Simulation summary

Crystal, Symmetry, Method, "Interfacial adhesion work W_adh with α-alumina (0001) (DFT, r²SCAN+rVV10) [J m⁻²]", Interfacial energy γ_int on a sapphire(0001) substrate calculated with r2SCAN+rVV10 [J m⁻²], W_ad/W_coh on α-Al2O3(0001) (r2SCAN+rVV10)
GdPt2Si2, No. 129, r2SCAN+rVV10, 1.57, 2.19, 0.48